Simulation summary

Ag-Au-In compound Ag₃Au₃In in #176 by DFT (r2SCAN) -> calculated band gap with SOC 0.00 eV
Y6SbAs2S3 in C2/m by DFT (r2SCAN) -> calculated band gap with SOC 0.00 eV